First-principles data

Q: What does DFT (PBEsol) give for wurtzite-structure AlN containing 12.5 at.% magnesium and 4.17 at.% molybdenum relative to total cations (zero external stress, random alloy modelled by one Al40Mg6Mo2N48 SQS) (remark: the same calculation in r2SCAN+rVV10 missed its lab check)?
A: The electromechanical coupling kt² is 11.7 %.

Q: What does HISS give for near-interface regular oxygen atom, a-SiO2 on a-InGaZnO4, model no. 2 (0.5 Å into the amorphous InGaZnO4 from interface 1, total charge +1, reaction: O-H → H on another O, sought towards the channel's middle) (remark: one path at one site in one model; an end point may not be fully relaxed; may include a change elsewhere in the stack; the path dips below its start; not checked against measurements)?
A: The forward barrier is 0.61 eV and the reaction energy (final less initial state) is 0.07 eV.

Q: What does r²SCAN ΔSCF on r²SCAN+rVV10 geometries give for an F atom (bonded to Si) of intact adsorbed SiF4 on bare W(110) surface (surface coverage 0.88 nm⁻²) (remark: its lab check passed, but had no case like this; partly dissociated, with a bond stretched by over 18%; at best metastable, as a reacted form is lower)?
A: The core-level F 1s binding energy (from the Fermi level, calibrated to one measured line) is 685.69 eV.

Q: What does hybrid DFT (HSE06) give for interstitial Ta in 4H-SiC [P63mc] (net spin 1 μB at charge +2 and 0 μB at charge +1) (remark: such barriers missed their lab check, and real ones can be far lower)?
A: The Marcus capture barrier (hole capture at charge +1) is 1.42 eV.

Task: estimate the transition-state theory on ωB97M-V//r²SCAN+rVV10 result for the reaction Ru(tmm)(CO)3 → Ru(tmm)(CO)2* + CO (Ru(tmm)(CO)3 = tricarbonyl(trimethylenemethane)ruthenium) at a full inhibitor layer of butyltrihydroxysilane (bound by Si(nBu)(OH)3 + H* → SiC4H11O2* + H2O; 2.8 per nm²), less one molecule per cell, on amorphous SiO2 with 4.1 OH per 100 Å² of surface (10 Pa gas pressure, 1.45 nm² cell) (remark: not checked against measurements; one patch of a glass that a learned potential made; the slab has a lower form; with estimated vibrations).
Answer: log10 of the rate constant of the reaction from the adsorbed state in s⁻¹ (250 °C) -2.7

Task: estimate the DFT (r2SCAN) result for nitrogen-doped 4H-SiC (P6_3mc) containing 1.0×10²¹ cm⁻³ of substitutional N_Si (2.08% of that sublattice) (periodic array of neutral dopants, site beside 4 C (hexagonal), at the undoped r2SCAN lattice, lowest competing form, moved to the site beside 4 C (quasi-cubic), site symmetry m) (remark: not checked against measurements).
Answer: energy relative to the preferred form with site symmetry 3m -0.03 eV, mean nearest-neighbor distance of N 1.800 Å, shortest nearest-neighbor distance of N 1.595 Å, longest nearest-neighbor distance of N 2.415 Å, displacement of N from the lattice site 0.32 Å and magnetic moment per dopant 1 μB

Task: estimate the r²SCAN+rVV10 result for a surface Al atom (bonded to 6 Ni and 4 Al, and to Cl of the adsorbate; 0.1 Å above the adsorbate-free surface's top heavy atom; one of 2 alike) beside reacted SiCl4 (split into Cl3Si (on Al and Ni) and Cl (on Al and Ni)) on clean NiAl(110) slab (surface coverage 1.08 nm⁻²) (remark: other products may be lower).
Answer: shortest bond length Al-Ni 2.45 Å, longest bond length Al-Ni 2.59 Å, shortest bond length Al-Al 2.88 Å, longest bond length Al-Al 3.00 Å and bond length Al-Cl (to the adsorbate) 2.61 Å

Q: What does LAK on r²SCAN geometries give for an O atom (bonded to 1 Ga and 3 Zn at 1.90 to 2.03 Å) in amorphous indium gallium zinc oxide with an atomic ratio of In:Ga:Zn = 1:1:2 (undefected host, quenched structure no. 3) (remark: such values missed their lab check; a learned potential made the glass)?
A: The quadrupole coupling C_Q of ¹⁷O is -1.05 MHz.

Q: What does r²SCAN+rVV10 give for polar orthorhombic Hf0.5Zr0.5O2 (space group 29) with cation-site Ba at 3.12% and compensating O vacancies on 1.56% of the O sublattice ((111) thin film under +3% biaxial strain, one quasirandom Zr16Hf15BaO63 supercell)?
A: The effective coordination number of O is 3.2 and the mean bond length of O is 2.145 Å.

Q: What does ωB97M-V//ωB97X-D3(BJ) give for the gas-phase DEA reaction CoOCl + e⁻ → CoCl + O⁻ (remark: not checked against measurements; unsure, as CCSD(T) disagrees)?
A: The thermochemical threshold energy at 0 K is 2.39 eV.

Q: What does HSE06-D3(BJ)//r²SCAN+rVV10 give for the reaction Ni(hfac)2* → Ni vacancy + Ni(hfac)2(g) at a top Ni atom (originally bonded to 5 Cl) on NiCl2 (10-14) (1.44 nm² slab cell) (remark: not checked against measurements; a structure isn't fully relaxed; another spin state is close in energy; crowded by its periodic images)?
A: The desorption energy of the etch product is 1.91 eV.

Q: What does RPBE//r²SCAN+rVV10 give for the reaction Ru(chd)(CO)3 → Ru(CO)3* + chd* (with further changes of bonds; Ru(chd)(CO)3 = tricarbonyl(1,3-cyclohexadiene)ruthenium) on bare C54-TiSi2(001) slab (in-plane cell area 1.57 nm²) (remark: not checked against measurements; other bonds change too; the slab has a lower form)?
A: The reaction energy (from the separated reactants to the adsorbed products) is -0.42 eV.

Q: What does transition-state theory on rev-vdW-DF2//r²SCAN+rVV10 give for the reaction Ru(EtCp)* + H2 → RuH(EtCp)* + H* (with that H on an atom that held the fragment) on hydroxylated monoclinic ZrO2(-111), with 4.5 bridging OH per nm², carrying the product of O-H* + Ru(EtCp)2 → O-Ru(EtCp)* + EtCpH (10 Pa gas pressure, 1.33 nm² cell) (remark: not checked against measurements; the precursor's own reaction is doubtful; the product can fall back, so it assumes a further step that takes 1 s)?
A: The log10 of the net rate per site in s⁻¹, ignoring competing reactions (150 °C) is -14.5, the log10 of the net rate per site in s⁻¹, ignoring competing reactions (250 °C) is -13.7, the log10 of the net rate per site in s⁻¹, ignoring competing reactions (350 °C) is -13.2 and the log10 of the net rate per site in s⁻¹, ignoring competing reactions (450 °C) is -12.8.

Task: estimate the rev-vdW-DF2 result for AlH2 adsorbed on Rh(111) (remark: this method missed its lab check; a bond is so stretched that an adsorbate may be little more than its pieces).
Answer: formation energy (against Al(s) and H2(g)) -1.90 eV

Q: What does DFT (r2SCAN) give for Ru solute atom at an Au lattice site, coherent TB on (111), in Au (gold) [Fm-3m] (remark: not checked against measurements)?
A: The segregation energy (on the site nearest the fault plane, negative if bound) is 0.111 eV and the segregation energy (on the lowest site near the fault, negative if bound) is 0.032 eV.

Q: What does hybrid DFT (HSE06) give for interstitial H near the interfaces of HfO2 on an interfacial SiO2 layer on Si(110) (1.7 Å into the amorphous HfO2 from interface 3, the second interface of SiO2 with HfO2, bonded to 1 O at charge +1, bonded to 2 Hf at charge -1) (remark: one site in one model; one charge is only metastable; this method missed its lab check)?
A: The transition level above valence band of Si (+1/0) is 3.58 eV, the transition level below conduction band of Si (+1/0) is -2.46 eV, the transition level above valence band of amorphous HfO2 (+1/0) is 6.22 eV, the transition level below conduction band of amorphous HfO2 (+1/0) is -0.67 eV, the transition level above valence band of amorphous SiO2 (+1/0) is 6.83 eV and the transition level below conduction band of amorphous SiO2 (+1/0) is 0.65 eV.

Q: What does rev-vdW-DF2 give for HCl adsorbed on the Si-terminated (112) surface of tetragonal MoSi2 (remark: this method missed its lab check)?
A: The adsorption energy (negative if bound) is -0.27 eV.

Q: What does RPBE//rev-vdW-DF2 give for CH2NH dissociation into CH2 and NH on the Si-terminated (011) surface of PtSi (lattice axes b < a < c) (remark: not checked against measurements; the surface itself rearranges)?
A: The reaction energy (each species adsorbed separately) is 0.90 eV.

Q: What does DFT (r2SCAN) give for an In atom (bonded to 6 O; 3.71 Å from the defect) at an O vacancy holding one H (charge +1; as H on metal; the missing O was bonded to 4 In; nearest metals In at 2.0 Å, In at 2.1 Å, In at 2.2 Å, In at 2.8 Å and In at 3.7 Å) in amorphous indium gallium zinc oxide with an atomic ratio of In:Ga:Zn = 4:1:1 (remark: such values missed their lab check, which had only other elements; a learned potential made the glass)?
A: The quadrupole coupling C_Q of ¹¹⁵In is 258 MHz and the field-gradient asymmetry η is 0.62.

Q: What does PBEsol ΔSCF on r²SCAN geometries give for Sn on Y's site in cubic Y2O3 [Ia-3] (charge -1, on the Y site with 6 O at 2.28 Å, atom: O with 3 Y at 2.17 to 2.27 Å and 1 Sn at 2.55 Å, 2.5 Å from the defect) (remark: such values missed their lab check)?
A: The core-level O 1s binding-energy shift (relative to the perfect crystal) is -0.70 eV.

Q: What does LDA + Kubo-Greenwood on PBEsol geometries give for randomly placed Si atoms on Ti sites in Ti [P63/mmc] (12.0 per 100 lattice sites, atoms at rest, averaged over directions) (remark: not checked against measurements)?
A: The residual resistivity is 145 μΩ cm and the residual resistivity per defect concentration is 12 μΩ cm per % of sites.

Q: What does PBE0-D3(BJ)/SMD//B3LYP-D4 give for OH⁻ attack on a Si(OH)2F-OSiH3 cluster representing SiO2 with Si–O bond rupture in aqueous medium (associative alternative to the lowest reaction path identified, at 1 M etchant with 3 more explicit waters) (remark: this method missed its lab check)?
A: The Gibbs energy barrier at 25 °C (largest rise from the reactants or any minimum reached first) is 66.8 kJ/mol.

Task: estimate the DFT (r2SCAN) result for boron trapped by the titanium vacancy in TiAl3 (titanium trialuminide) [I4/mmm] (B next to 5 Al and 3 Ti, host Al displaced off the lattice sites, including the vacancy's formation, B taken from B2H6 with release of H2, removed Ti referred to the pure element) (remark: not checked against measurements; a site further from the vacancy may bind it more).
Answer: solution energy (without zero-point energy) 3.70 eV and solution energy (with zero-point energy) 3.32 eV

Q: What does DFT (PBEsol) give for a TaN(001)/a-Al2O3/TaN(001) sandwich structure (interface index 2) (remark: one small model of the interface; the same calculation in HSE06 failed its lab check)?
A: The electron barrier from the Fermi level to the oxide's CBM is 0.30 eV.